Computed values

clean silicon (111) surface with its 2×2 adatom–rest-atom reconstruction, surface Si atom (bonded to 3 Si, and to B of the adsorbate; 1.2 Å below the adsorbate-free surface's top heavy atom) beside reacted BCl3 (split into BCl2 (on Si) and Cl (on Si)), coverage 0.65 per nm² by r²SCAN+rVV10 (remark: the real surface's full reconstruction is left out; other products may be lower) => shortest bond length Si-Si 2.38 Å, longest bond length Si-Si 2.40 Å, bond length Si-B (to the adsorbate) 2.01 Å